First-principles data

## non-crystalline In–Ga–Zn oxide with [In]:[Ga]:[Zn] = 2:2:1, O atom (bonded to 2 Ga and 1 Zn at 1.86 to 2.01 Å) (the higher in coupling of 2 such), defect-free quenched configuration #1
LAK on r2SCAN geometries results
remark: such values missed their lab check; a learned potential made the glass
C_Q (e²qQ/h) of ¹⁷O: 5.65 MHz

## pair of neutral Ta and Tl atoms in vacuum, lowest state found, φ defined by V(r) = (Z_1Z_2e²/4πε_0r)φ(r)
scalar-relativistic r2SCAN results
remark: not checked against measurements; lacks spin-orbit coupling, which matters here
interatomic screening function at 1.2 Å separation: 0.00194
interatomic screening function at 1.3 Å separation: 0.00138
interatomic screening function at 1.4 Å separation: 0.000987
interatomic screening function at 1.5 Å separation: 0.000704
interatomic screening function at 1.6 Å separation: 0.000500
interatomic screening function at 1.8 Å separation: 0.000242

## Sc/Ta co-doped tetragonal ZrO₂ (P42/nmc) with 12.5% Sc and 12.5% Ta on the cation sites, no applied stress, one SQS realization with cell contents Zr₂₄Sc₄Ta₄O₆₄
r2SCAN+rVV10 results
remark: not checked against measurements
pseudocubic short-axis length: 5.062 Å
intermediate-length cell edge in the pseudocubic setting: 5.069 Å
largest pseudocubic lattice parameter: 5.197 Å

## monoclinic (P21/c) Hf0.5Zr0.5O2 with Gd on 6.25% of the cation sites and compensating vacancies on 1.56% of the O sites, stress-free, one quasi-random Hf15Zr15Gd2O63 cell
DFT-LDA results
orientationally averaged static dielectric constant, clamped cell: 18.2
smallest principal component of the clamped static dielectric tensor: 15.3
intermediate principal low-frequency dielectric constant at constant strain, ionic plus electronic: 18.7
highest principal component of the static clamped-strain permittivity: 20.5

## wurtzite ZnO, vacancy on the O sublattice next to N at the O position, charge +2, spin 1/2, about Cs symmetry, nucleus: O with 4 Zn at 1.89 to 2.01 Å, 3.24 Å from the atom with the most spin, mean of 2 alike
PBEsol on HSE06 geometries results
¹⁷O hyperfine coupling (Axx + Ayy + Azz)/3: -0.03 MHz
anisotropic part b of the ¹⁷O hyperfine interaction (A∥ = a_iso + 2b): -3.44 MHz
¹⁷O nuclear quadrupole coupling e²Qq/h: -1.07 MHz
net unpaired spin inside the atomic Voronoi polyhedron: 0.018 electrons

## Ni-decorated Σ3 (111)[1-10] STGB of BCC W, interstitial segregant, 5.75 atoms/nm² of boundary
PBEsol + Landauer transport results
remark: the same calculation in r2SCAN missed its lab check on pure metals' clean boundaries; may not be converged
increase in resistance-area product over the clean boundary: -0.48 fΩ m²
ASR (area-specific resistance): 0.932 fΩ m²
mean probability of electron backscattering at the interface: 46.4 %
Landauer conductance per unit cross-sectional area: 0.4978 ×10¹⁵ S/m²

## amorphous Al₂O₃ surface with an OH density of 7.2 nm⁻², (ethylcyclopentadienyl)(pyrrolyl)ruthenium adsorbed, lateral cell area: 1.11 nm²
r2SCAN+rVV10 results
remark: one patch of a glass that a learned potential made; the slab has a lower form
closest N···Al contact, N of the molecule to Al of the surface: 2.01 Å
q_Bader of the adsorbed molecule: 0.02 e

## Ruddlesden-Popper Sr2TiO4 with 2 Al for Ti and 1 O vacancy in 4 formula units, lowest arrangement found, stress-free, space group Cmmm, the ideal Ruddlesden-Popper cell's axes a ≤ b, single domain at 0 K and fixed strain
r2SCAN+rVV10 with PBEsol's Born charges and ε∞ results
remark: this method missed its lab check
secant permittivity along a between ±1 MV/cm: 38.4
induced polarization P_ind (1 MV/cm, E ∥ a): 3.31 μC/cm²
Wst (1 MV/cm, E ∥ a): 1.63 J/cm³

## Ir(111), with a quarter layer of O in fcc hollows (2×2), reaction RuCp2 → C10H9Ru* + H* (dissociative adsorption), 1.02 nm² cell
r2SCAN+rVV10 results
remark: the saddle covers only a later part of the step
R(H-C) in the transition-state geometry, bond broken: 1.51 Å
lower bound on ν‡ (imaginary mode, absolute value): 361 cm⁻¹

## clean Si0.75Ge0.25(001)-2×1, band of the Ge-H stretch of GeH3 bonded to Si (one mode per cell) at the reacting site after the step GeH4(g) → GeH3* + H* (at the two atoms of one dimer (bare Si and bare Si)), 2.4 nm² cell
DFT (PBEsol) results
remark: the product may have lower forms
vibrational frequency in the harmonic approximation: 2080 cm⁻¹

## wurtzite AlN, C at the N position, charge +2, spin 1/2, about Cs symmetry, nucleus: N with 4 Al at 1.84 to 1.91 Å, 3.16 Å from the atom with the most spin, mean of 2 alike
DD-PBE0 on HSE06 geometries results
remark: this charge is never the stable one; the ground state is unsure
¹⁴N isotropic hyperfine coupling constant: 5.74 MHz
¹⁴N dipolar HFCC A_dip (A∥ = A_iso + 2A_dip): 2.33 MHz
net unpaired spin inside the atomic Voronoi polyhedron: 0.042 electrons

## bare Si(100), with buckled dimers (p(2×2)), C atom (bonded to 2 H, O and C; C-O 1.44 Å, C-C 1.51 Å; one of 3 alike) of intact adsorbed Si(OEt)4, coverage 0.85 per nm²
r2SCAN on r2SCAN+rVV10 geometries results
remark: at best metastable, as a reacted form is lower
Bader atomic charge q(C) in the electronic ground state: 0.52 e
QTAIM charge of C in the presence of the core hole, including the hole's charge: -0.57 e
extra electrons in the adsorbate's Bader volumes with the core hole relative to the ground state (overestimate of charge transfer): 0.14
highest minus lowest initial-state C 1s core-level shift (CLS) among like atoms: 0.10 eV

## BBB(a) → B2(a) + B(a) on the Mo(110) facet
rev-vdW-DF2 results
remark: a much lower path may exist
B···B distance in the TS, breaking bond: 2.34 Å
magnitude of the imaginary frequency at the transition state in the rigid-slab approximation: 127 cm⁻¹
net atomic Bader charges summed over the adsorbate in the transition state: -1.55 e
ZPE correction to the forward barrier: -0.06 eV

## formation of the NH₃⁺/Pt(CO)₃⁻ ion pair in electron collisions with free Pt(CO)₃(NH₃) molecules
ωB97M-V//ωB97X-D3(BJ) results
remark: not checked against measurements
thermochemical threshold Eth(0 K): 9.20 eV

## SiH₃(NiPr₂) adsorbate on the (101) surface of α-cristobalite SiO₂ with a single silanol coverage of 4.9 per nm², adsorbed as the whole molecule, 0.61 per square nanometre
r2SCAN+rVV10 results
remark: this method missed its lab check
adsorption energy (negative if bound): -0.80 eV

## low-density a-InGaZnO₄ (ρ = 5.53 g/cm³), O atom (neighbours Zn at 1.84 Å (which has 4 O), Zn at 1.87 Å (4 O), In at 2.11 Å (5 O)), pristine structure from quench run 3, 1 eV line broadening, absolute energy scale set by the measured peak of ZnO
r2SCAN with half a core hole results
remark: such values missed their lab check; a learned potential made the glass
O K-edge onset energy (σ = 0.25 Mb): 531.44 eV
center of mass of the O K-edge XAS spectrum between 528 and 548 eV: 538.89 eV
location of the 1st of 5 maxima in the O K-edge absorption cross-section: 533.5 eV
energy of the 2nd of 5 peaks in the O K-edge XANES: 536.7 eV
O K-edge photoabsorption peak location (no. 3 of 5): 538.6 eV
E_peak (O K-edge XAS, peak 4 of 5): 544.2 eV

## amorphous HfO2 with 6.7 OH per nm², reaction O-H* + HfCl4 → O-HfCl3* + HCl at a full inhibitor layer of ethanol (bound by EtOH + OH* → C2H5O* + H2O; 5.9 per nm²), less one molecule per cell,, 1.19 nm² cell
r2SCAN+rVV10 results
remark: one patch of a glass that a learned potential made
length of the reacting H–Cl bond in the transition-state structure: 1.31 Å
length of the reacting Hf–O bond in the transition-state structure: 1.93 Å
length of the reacting O–H bond in the transition-state structure: 1.88 Å
length of the reacting Hf–Cl bond in the transition-state structure: 2.97 Å

## gaseous Rh(SiH3), name: (silyl)rhodium
binary-encounter-Bethe (BEB) theory on Hartree-Fock orbitals with an ωB97M-V threshold results
remark: not checked against measurements; Hartree-Fock's electronic state may differ from DFT's
electron-impact ionization rate constant (Maxwellian EEDF, Te = 2 eV): 5.5e-16 m³/s
electron-impact ionization rate constant (Maxwellian EEDF, Te = 3 eV): 3.6e-15 m³/s
electron-impact ionization rate constant (Maxwellian EEDF, Te = 5 eV): 2e-14 m³/s
electron-impact ionization rate constant (Maxwellian EEDF, Te = 10 eV): 8.6e-14 m³/s

## adsorption of TiCl₄ on Ta-terminated θ-TaN(0001) (bare), coverage 1.12 per nm², reacted: split into TiCl2 (on Ta) and 2 × Cl (on Ta), 2 Ti-Cl bonds opened
vdW-DF2 results
remark: the same calculation in r2SCAN+rVV10 missed its lab check; the surface is metastable, as it has a lower form; other products may be lower
energy change on reactive adsorption of the gas-phase molecule (negative if exothermic): -3.35 eV

## one He atom on free-standing monolayer h-BN with a ten-atom hole (two fused rings) whose 8 rim atoms each carry one H, the relaxed defect's two sides differ, and one is called the upper
rev-vdW-DF2 on r2SCAN+rVV10 geometries results
remark: r2SCAN+rVV10 missed its lab check on the few such cases measured; partly strain, at r2SCAN+rVV10's lattice constant
energy at the top of the permeation barrier, measured from the gas-phase level: 0.032 eV
barrier to pass through the sheet from its physisorption well on the upper side: 0.057 eV

## single F-for-O substitution in an amorphous oxide with cation composition In:Ga:Zn = 2:1:3, mean across sites
HISS results
remark: a learned potential made the glass; not checked against measurements; the sites that gave a value needn't be typical
energy of the oxygen vacancy filling reaction with half a molecule of F₂ (defect charge +2 unfilled and +1 filled, Fermi level at the conduction band minimum, negative if favoured): -5.04 eV

## amorphous Ga-Zn oxide (Ga:Zn = 1:2), Zn atom (bonded to 3 O and 1 H; to 4 O without the defect; 1.75 Å from the defect) at an O vacancy holding one H (charge +1; as H on metal; the missing O was bonded to 4 Zn; nearest metals Zn at 1.8 Å, Zn at 2.0 Å, Zn at 2.5 Å, Zn at 3.0 Å and Ga at 3.0 Å)
HSE06 on r2SCAN geometries results
remark: such values missed their lab check; a learned potential made the glass
C_Q (e²qQ/h) of ⁶⁷Zn: 5.5 MHz

## reaction 2 Ru(C6H6)(chd)(g) + 3 SiH4(g) → Ru2Si3(s) + 4 C6H6(g) + 8 H2(g), chd: 1,3-cyclohexadiene
ωB97M-V with measured sublimation enthalpies and rev-vdW-DF2's formation energy of the solid results
remark: this method missed its lab check
ΔH_rxn(298 K): -6.34 eV

## Nb1 P1 (I4₁md, no. 109), unsupported Ø 0.99 nm nanowire with [100] axial orientation, made, 16 atoms per unit cell, composition Nb₈P₈, T = 300 K, transport along the wire axis
r2SCAN meta-GGA results
remark: not checked against measurements; magnetic here, unlike the bulk, perhaps spuriously
ballistic conductance: 2.92 G₀
ballistic electrical conductance divided by cross-section area: 0.294 ×10¹⁵ S/m²
ballistic conductance per unit area relative to bulk: 4.88
relative conductivity σ/σ_bulk (constant-τ approximation, same τ for both): 2.52
majority-spin fraction of the ballistic conductance: 66 %

## N at the asymmetric 52.2° grain boundary (3 -4 0)/(2 -11 10) (Σ75) in fcc Cu, lowest arrangement found, 4.17 solute atoms per nm²
LAK + Landauer transport results
remark: the same calculation in r2SCAN missed its lab check on pure metals' clean boundaries; the solute changed the boundary's structure
increase in resistance-area product over the clean boundary: 0.528 fΩ m²
ASR (area-specific resistance): 0.730 fΩ m²
mean probability of electron backscattering at the interface: 46.0 %
Landauer conductance per unit cross-sectional area: 0.6300 ×10¹⁵ S/m²

## gas-phase dissociative ionization e⁻ + GaMe(NH2) → Ga(NH2) + CH3⁺ + 2 e⁻
ωB97M-V//ωB97X-D3(BJ) results
remark: not checked against measurements
thermochemical threshold Eth(0 K): 10.80 eV

## single N-for-O substitution in an amorphous oxide with cation composition In:Ga:Zn = 3:1:2, at the oxygen site with four indium nearest neighbours at 2.10, 2.18, 2.21 and 2.27 Å prior to defect formation
DD-PBE0 results
remark: a learned potential made the glass; not checked against measurements, and a related check on crystals missed; a single hole may be bound too weakly; one site in one model
E_CBM - E(0/1−): 1.16 eV
acceptor ionization energy (0/1−): 1.86 eV

## InGaZnO4 (R3m) with Ti on 11.1% of the In sites (1.4×10²¹ cm⁻³), crystal with Ga and Zn in separate layers, periodic array of neutral dopants, at the undoped r2SCAN lattice, no spin-orbit coupling
LAK on r2SCAN geometries results
remark: not checked against measurements; its carriers are neither clearly free nor bound
Ω_cell × rms electron–dopant matrix element Mkk′ for k and k′ 0.73 Å⁻¹ apart at 1.51 eV from the band edge: 46 eV Å³

## clean RuAl(110) slab, C atom (bonded to H and 2 C, and to Ru of the surface; one of 4 alike) of intact adsorbed aniline, at a coverage of 1.00/nm²
r2SCAN ΔSCF on r2SCAN+rVV10 geometries results
remark: its lab check passed, but had no case like this
C 1s BE (vs. EF, one-point calibration to experiment): 284.24 eV

## wurtzite AlN with Zn on 16.7% of the cation sites and Si on 16.7% of the cation sites, (0001) film at -3% biaxial strain, one quasi-random Al32Zn8Si8N48 cell, single domain
r2SCAN+rVV10 results
remark: this method missed its lab check
piezoelectric strain coefficient d33,f of a clamped thin film, normal to the film plane: 1.60 pm/V

## bare Cu(111) vs. methylated amorphous SiO₂ standing in for SiOCH, σ(Si-CH₃) = 2.8 nm⁻², σ(OH) = 1.4 nm⁻², initial uptake of HfCl4 after the inhibitor 3-hexyne (100 Pa; a full layer wherever it stays), precursor partial pressure 10 Pa
transition-state theory on r2SCAN+rVV10 (no better than guessing on published processes) results
remark: this method missed its lab check on sticking probabilities; first steps on ideal surfaces, not a film's selectivity; one patch of a glass that a learned potential made; the limits are for a further step that takes 1 s or no time; the slab may have a lower form; this approach missed its lab check on selectivity; uptake on Cu(111) is rough
lower estimate of log10 of the relative uptake rate, Cu(111) vs. SiOCH, at T = 250 °C: -9.1
lower estimate of log10 of the relative uptake rate, Cu(111) vs. SiOCH, at T = 350 °C: -9.5
log10(uptake rate on Cu(111) / uptake rate on SiOCH) at 250 °C, upper limit: 1.3
log10(uptake rate on Cu(111) / uptake rate on SiOCH) at 350 °C, upper limit: 1.5

## Cu-doped Rh(100) (one substitutional dopant, site 1.8 Å below the surface)
RPBE on rescaled rev-vdW-DF2 geometries results
remark: the same calculation in rev-vdW-DF2 missed its lab check on pure metals
reaction energy ΔE for host + Cu(s) → Cu-substituted host + Rh(s): 0.31 eV
segregation energy ΔE_seg referenced to a like site 3.7 Å beneath the surface (negative values favour this site): -0.04 eV